When ScN (Fm-3m) is measured, the smallest direct gap is 2.1 eV (rock-salt). Within HSE06, rock salt scandium mononitride (space group Fm-3m) is found to have a computed least direct gap of 2.01 eV.